Calculated properties

The recoil ejection of O from the surface of copper (111) (clean starting surface, added oxygen coverage 6.1 nm⁻²) (O knocked outward at 0° to the surface normal, no atom higher, 3 O-Cu bonds to the substrate, 0.66 nm² supercell at 0 K) was studied in r2SCAN molecular dynamics (remark: not checked against measurements), where its estimated outward kinetic energy of the ejected O atom after a recoil of 4.79 eV equals 0.11 eV and its estimated outward kinetic energy of the ejected O atom after a recoil of 6.568 eV equals 1.98 eV. surface Si<sub>3</sub>H<sub>8</sub> splitting into SiH<sub>3</sub>SiH<sub>2</sub> and SiH<sub>3</sub>, all adsorbed, on Ni/Si-terminated NiSi(111) precovered with 1.3 iPr-amd per nm² (1.54 nm² cell, iPr-amd: N,N'-diisopropylacetamidinate) was studied in rev-vdW-DF2 (remark: this method missed its lab check on clean surfaces' barriers; the layer rearranges into a higher form than its reference, and a lower one may exist), where its activation barrier for the back reaction starting from separately adsorbed products equals 1.96 eV and its saddle-point energy with respect to the gaseous reactant equals -0.01 eV. antipolar orthorhombic (Pbca) Hf0.5Zr0.5O2 with Sc on 12.5% of the cation sites and Mo on 6.25% of the cation sites (stress-free, one quasi-random Hf13Zr13Sc4Mo2O64 cell) was studied in r2SCAN+rVV10 (remark: not checked against measurements), where its minimum pseudocubic lattice parameter equals 4.997 Å, its intermediate pseudocubic lattice parameter equals 5.052 Å and its longest pseudocubic lattice constant equals 5.225 Å. gaseous Nb(tBu)F4 (name: (tert-butyl)tetrafluoroniobium) was studied in binary-encounter-Bethe (BEB) theory on Hartree-Fock orbitals with an ωB97M-V threshold (remark: not checked against measurements), where its total electron-impact ionization cross section at 10 eV equals 0.00228 Å², its total electron-impact ionization cross section at 12 eV equals 0.235 Å², its total electron-impact ionization cross section at 15 eV equals 0.733 Å², its total electron-impact ionization cross section at 20 eV equals 3.15 Å², its total electron-impact ionization cross section at 30 eV equals 8.56 Å² and its total electron-impact ionization cross section at 50 eV equals 14.0 Å². a rearranged form of hydroxylated tetragonal SrTiO3(001), SrO-ended, with OH that bridge two Sr and lattice OH, after adsorbing 6.6 HF per nm² (1.21 nm² cell) was studied in r2SCAN+rVV10 (remark: a rebuilt layer, which a real surface needn't reach; from a provisional projection), where its ⟨ICOHP⟩ of intact O–Sr back bonds before modification (lifted surface O bearing 1 added H) equals -0.95 eV and its avg. intact O-Sr back-bond ICOHP (after modification, lifted surface O bonded to 1 added H) equals -0.58 eV. Within ωB97M-V/SMD//B3LYP-D4, the aqueous cleavage of the Si-O bond of SiF3-OSi(OH)2F (a cluster model of SiO2) by water (helped by H3PO4) (3 further explicit waters, etchant at 1 mol/L, associative path) (remark: this method missed its lab check; rough, as its top isn't a saddle) is found to have a ΔG‡ component at 25 °C from the electronic energy in vacuum of 50.2 kJ/mol, a continuum solvation contribution to ΔG‡ at 25 °C of -8.3 kJ/mol, a zero-point energy contribution to the Gibbs free energy of activation at 25 °C of -0.5 kJ/mol, a thermal enthalpy part of the Gibbs energy barrier at 25 °C of 0.8 kJ/mol and an entropic contribution (−TΔS‡) to the Gibbs free energy of activation at 25 °C of -3.3 kJ/mol. Within PBEsol on HSE06 geometries, K<sub>i</sub> in α-quartz SiO<sub>2</sub> (charge 0, spin 1/2, about C1 symmetry, nucleus: Si with 4 O at 1.68 to 1.75 Å, with the most spin) (remark: this charge is never the stable one) is found to have a local spin population from Voronoi analysis of 0.528 electrons. Within r2SCAN+rVV10, m-phase HfO<sub>2</sub> (P21/c) containing calcium at 3.12% and tungsten at 3.12% of all cations (stress-free, Hf<sub>30</sub>CaWO<sub>64</sub> SQS supercell, one configuration) (remark: not checked against measurements) is found to have a Hill average of the bulk modulus, K<sub>H</sub> of 180 GPa and a modulus of rigidity (Hill average) of 101 GPa. Within r2SCAN-D4/SMD//B3LYP-D4, the aqueous cleavage of the Si-Ge bond of SiH2(GeH3)-GeH3 (a cluster model of SiGe) by F⁻ with NH4⁺ (3 further explicit waters, etchant at 1 mol/L, its parts already together, associative path) (remark: this method missed its lab check; ωB97M-V's barriers for Ge and SiGe are far above those from measured etch rates) is found to have a Gibbs free energy barrier at 25 °C (largest rise from the reactants or any preceding minimum) of 83.9 kJ/mol and a lg(k/s⁻¹) per bond from Eyring theory at 25 °C and c(preassociated etchant) = 1 mol/L of -1.9. Within HSE06, O vacancy near the amorphous La<sub>2</sub>O<sub>3</sub>/amorphous SiO<sub>2</sub> interface (distance to interface 2 = 0.1 Å, in a-SiO<sub>2</sub>, nearest neighbors 2 × La, 1 × Si) (remark: one site in one model; a metastable level; a nearby site is lower; a lower state of another sort isn't counted; includes a wider rearrangement of the stack; not converged with the cell's size; this method missed its lab check; includes rebonding) is found to have a vertical transition level relative to the a-La<sub>2</sub>O<sub>3</sub> valence band maximum, q = +1 → +2 of -0.09 eV, an ionic relaxation energy in charge state +2 after a vertical transition from charge state +1 of 3.77 eV and a 1D configuration coordinate offset ΔQ, charge states +2/+1 of 32.1 amu^½ Å. Within PBEsol ΔSCF on r2SCAN geometries, the Si<sub>La</sub>–V<sub>O</sub> pair in A-type La<sub>2</sub>O<sub>3</sub> (charge +1, on the O site with 4 La at 2.37 to 2.45 Å, atom: Si with 3 O at 1.71 to 1.74 Å, part of the defect) (remark: such values missed their lab check; the frozen core may make Si's shifts 10 to 20% too large) is found to have a Si 2p binding energy minus that of silicon substituting for lanthanum in charge state +1 of -1.05 eV. A freestanding 0.42-nm-thick (111)-oriented thin film of OsSi (space group Pm-3m, cubic) (5 atomic layers, Si-terminated on both sides, T = 300 K, transport along [1-21]) was studied in PBEsol on rescaled r2SCAN geometries (remark: not checked against measurements), where its ballistic electrical conductance per unit transverse length equals 4.86 G₀/nm, its specific ballistic conductance G<sub>b</sub>/A equals 0.888 ×10¹⁵ S/m², its ballistic conductance per area normalized to the bulk value equals 1.86 and its electrical conductivity normalized to the bulk value for the same constant relaxation time equals 1.01. Within rev-vdW-DF2, WOCl<sub>3</sub> adsorbed on the Si-terminated (112) surface of tetragonal WSi<sub>2</sub> precovered with Si at 14.5 nm⁻² (1.24 nm² surface supercell) (remark: this method missed its lab check on clean surfaces; the surface itself rearranges; the layer rearranges into a lower form than its reference; the search may have missed a lower arrangement of the layer) is found to have an adsorption energy E<sub>ads</sub> (negative = bound) of -2.64 eV. the reaction (CH3)3CNH2* → CH3C(CH2)(CH3)NH2* + H* on Rh(111) precovered with 7.9 CO per nm² (1.01 nm² cell) was studied in optB88-vdW//rev-vdW-DF2 (remark: the same calculation in rev-vdW-DF2 missed its lab check on clean surfaces' barriers), where its forward barrier E<sub>a</sub>,fwd, referenced to the adsorbed reactant equals 0.80 eV and its ΔE<sub>a</sub>,app (covered − clean), with gas-phase reference states equals -0.31 eV. Within HSE06, the N<sub>O</sub>–Y<sub>Hf</sub> pair in hafnon (HfSiO<sub>4</sub>) (ground-state configuration in each charge state) (remark: the supercell may bias an open shell's anisotropy; not checked against measurements) is found to have a change in defect formation energy at -1.5% volumetric strain under hydrostatic deformation, charge state 0 of 248 meV, a change in defect formation energy at +1.5% volumetric strain under hydrostatic deformation, charge state 0 of -244 meV, a change in defect formation energy at -2% biaxial strain in the (001) plane for charge state 0 of 462 meV, a change in defect formation energy at +2% biaxial strain in the (001) plane for charge state 0 of -415 meV, a ΔE<sub>form</sub> (-1% strain, uniaxial stress ∥ [100], q = 0, most stable orientation) of 71 meV and a ΔE<sub>form</sub> (+1% strain, uniaxial stress ∥ [100], q = 0, most stable orientation) of -139 meV. An O atom (bonded to 4 Zn; 3.53 Å from the defect) at interstitial H (charge +1; as a hydroxyl; nearest metals In at 2.5 Å, Zn at 2.5 Å, Zn at 2.6 Å, Zn at 2.8 Å and Zn at 2.8 Å) in a-In-Zn-O (cation ratio In:Zn = 1:5) was studied in LAK on r2SCAN geometries (remark: such values missed their lab check; a learned potential made the glass; includes a lasting rearrangement of the glass; the sign means little, as η is near 1), where its ¹⁷O NMR quadrupolar coupling parameter C_Q equals 1.96 MHz. Within PBE0-D3(BJ)//ωB97X-D3(BJ), the gas-phase ion-pair formation e⁻ + LaCl2(OEt) → LaCl(OEt)⁺ + Cl⁻ + e⁻ (remark: not checked against measurements) is found to have a thermodynamic threshold energy at 0 K of 6.97 eV. A C atom (bonded to H, 2 C and Zr; one of 5 alike) of intact adsorbed ZrCp(NMe2)3 on clean Mo(110) surface (surface concentration Γ = 0.89 nm⁻²) was studied in r2SCAN ΔSCF on r2SCAN+rVV10 geometries (remark: not checked against measurements; the hole is probably overscreened in this small cell; a charge-transfer final state, so the main line may lie higher), where its core-level C 1s binding-energy shift (relative to C bonded to H, 2 C and Zr in gaseous ZrCp(NMe2)3, after adding the adsorbate-free surface's work function) equals 0.01 eV. The Ti<sub>Al</sub>–Zr<sub>Al</sub> pair in AlN (charge +1, spin 1/2, about Cs symmetry, nucleus: Al with 4 N at 1.87 to 1.90 Å, 3.16 Å from the atom with the most spin, mean of 2 alike) was studied in HSE06 (remark: the isotropic part lacks core polarization), where its smallest-magnitude principal value of the ²⁷Al hyperfine tensor equals 8.57 MHz, its intermediate-magnitude principal value of the ²⁷Al hyperfine tensor equals 9.01 MHz and its largest-magnitude principal value of the ²⁷Al hyperfine tensor equals 11.4 MHz. Within optB88-vdW//rev-vdW-DF2, the elementary step CoCl<sub>2</sub>* → CoCl* + Cl* on CoAl(110) (Al/Co termination, C<sub>2</sub>H<sub>5</sub> precoverage 5.5 nm⁻²) (0.91 nm² surface supercell) (remark: the same calculation in rev-vdW-DF2 missed its lab check on clean surfaces' barriers; the layer rearranges into a higher form than its reference, and a lower one may exist; the saddle has no imaginary mode on a rigid slab; the search may have missed a lower arrangement of the layer) is found to have a forward barrier E<sub>a</sub>,fwd, referenced to the adsorbed reactant of 0.04 eV. Within r2SCAN, an O atom (bonded to 4 In; 2.85 Å from the defect) at an O vacancy (charge +2; the missing O was bonded to 3 In; nearest metals In at 1.9 Å, In at 2.1 Å, In at 3.0 Å, In at 3.6 Å and In at 3.7 Å) in amorphous In-Zn oxide (In:Zn = 5:1) (remark: not checked against measurements; a learned potential made the glass; includes a lasting rearrangement of the glass; without the cell's charged background, about 0.2 eV higher per unit of positive charge; with the core hole its sign may differ) is found to have an initial-state contribution to the O 1s binding energy shift from the average over O atoms in the defect-free film of 0.34 eV and an O 1s binding energy shift in the initial-state approximation, relative to the same atom without the defect of 0.12 eV. Within r2SCAN on HSE06 geometries, the Sb<sub>Ge</sub>–V<sub>Ge</sub> pair in Ge (at the measured lattice, charge -1, spin 1, about C3v symmetry, nucleus: Sb with 3 Ge at 2.66 Å, part of the defect, 3.36 Å from the atom with the most spin) (remark: the ground state is unsure; probably depends on the cell's size) is found to have a ¹²¹Sb nuclear quadrupole coupling constant of 95.9 MHz and a local spin population from Voronoi analysis of 0.004 electrons. Within r2SCAN+rVV10//rev-vdW-DF2, Ir(CH2CHCH2)3 adsorbed on Ir(111) precovered with 5.0 O per nm² (1.61 nm² cell) (remark: the same calculation in rev-vdW-DF2 missed its lab check on clean surfaces) is found to have an adsorption energy E<sub>ads</sub> (negative = bound) of -1.78 eV and an adsorption energy relative to that on the clean surface (positive = destabilized) of -0.07 eV. the aqueous cleavage of the Si-Si bond of Si(OH)-Si at a corner of a ten-atom cage cut from silicon and capped with H, as on a (111) face (a cluster model of silicon) by F⁻ with NH4⁺ (reactants plus 3 explicit H2O, preformed etchant complex conc. 1 M, associative mechanism) was studied in ωB97M-V/SMD//B3LYP-D4 (remark: this method missed its lab check), where its Gibbs free energy barrier at 25 °C (largest rise from the reactants or any preceding minimum) equals 68.2 kJ/mol and its lg(k/s⁻¹) per bond from Eyring theory at 25 °C and c(preassociated etchant) = 1 mol/L equals 0.8. Within PBE0-D3(BJ)//ωB97X-D3(BJ), the gas-phase dissociative ionization e⁻ + CoCp(CO)(NMe3) → CoCp(CO) + NMe3⁺ + 2 e⁻ (remark: not checked against measurements; a ground state's spin is unsure) is found to have a thermodynamic threshold energy at 0 K of 8.16 eV. Within r2SCAN+rVV10, an orthorhombic (Pca2_1) ZrO<sub>2</sub>(001) ferroelectric capacitor with Al(110) electrodes at zero bias (8 cation planes thick, fcc Al strained to fit the film, abrupt single-domain model, polarization counted from cubic fluorite, polarized from bottom to top, with one O moved from the film's outermost layer into the electrode at the bottom interface, one per 80 Å², neutral cell) (remark: this method missed its lab check; the electrode is strained by up to 6.5%; an electrode reconstructed) is found to have a ΔE for O transfer (film → electrode) of 0.90 eV. N<sub>B</sub> in h-BN (space group P6<sub>3</sub>/mmc, hexagonal) (at the measured lattice, charge +2, atom: N with 3 N at 1.35 Å, part of the defect) was studied in r2SCAN, where its ground-state q<sub>Bader</sub>(N) equals 0.08 e. Within LDA, polar orthorhombic (Pca21) Hf0.5Zr0.5O2 with La on 3.12% of the cation sites and P on 3.12% of the cation sites (stress-free, one quasi-random Hf15Zr15LaPO64 cell, single domain, axis 1 the long one and 3 along the polarization as counted from fluorite) (remark: not checked against measurements) is found to have a piezoelectric charge constant d33 of -2.7 pm/V, a piezoelectric charge constant d31 of -1.6 pm/V, a piezoelectric charge constant d32 of -1.9 pm/V, a piezoelectric charge constant d15 of -0.7 pm/V, a piezoelectric charge constant d24 of 9.3 pm/V and a clamped-film piezoelectric coefficient d33,f along c of -4.06 pm/V. When SiC (3C, F-43m) is measured, the defect level above the valence band is 0.73 eV (for B, acceptor) and the defect level above the valence band is 0.735 eV (for B, 300 K, acceptor). B on Si's site in 3C-SiC (space group F-43m) (net spin 1 μB at charge 0 and 0 μB at charge -1) was studied in HISS (remark: this method missed its lab check), where its (0/-) charge transition level above the VBM equals 0.78 eV and its (0/-) charge transition level below the CBM equals 1.97 eV. an As vacancy near the interface of Al2O3 on cation-terminated In0.5Ga0.5As(001) (7.9 Å into the In0.5Ga0.5As from interface 1, the upper cation-terminated (001) face of In0.5Ga0.5As against Al2O3, at a site bonded to 2 Ga + 2 In, Fermi level at the VBM of In0.5Ga0.5As, against grey As) was studied in HSE06 (remark: one site in one model; the defect moves or rebonds away from this site; not converged with the cell's size; not checked against measurements), where its defect formation energy in charge state -3 equals 5.76 eV. BeSe (space group F-43m, cubic) ((111)[11-2] shear loading, all other σ<sub>ij</sub> = 0) was studied in PBEsol, where its τ<sub>true</sub> at shear strain γ = 1.4% equals 0.62 GPa, its τ<sub>true</sub> at shear strain γ = 3.5% equals 1.49 GPa, its τ<sub>true</sub> at shear strain γ = 7% equals 2.80 GPa, its τ<sub>true</sub> at shear strain γ = 10.5% equals 3.93 GPa, its τ<sub>true</sub> at shear strain γ = 14% equals 4.89 GPa and its τ<sub>true</sub> at shear strain γ = 17.5% equals 5.69 GPa. Within r2SCAN+rVV10, m-phase Hf<sub>0.5</sub>Zr<sub>0.5</sub>O<sub>2</sub> (P21/c) containing silicon at 6.25% and cerium at 6.25% of all cations (stress-free, Hf<sub>14</sub>Zr<sub>14</sub>Si<sub>2</sub>Ce<sub>2</sub>O<sub>64</sub> SQS supercell, one configuration) (remark: the monoclinic phase is strongly distorted) is found to have an average Bader charge per Si atom of 3.29 e, an average Bader charge per Hf atom of 2.72 e, an average Bader charge per Zr atom of 2.68 e, an average Bader charge per Ce atom of 2.42 e and an average Bader charge per O atom of -1.36 e.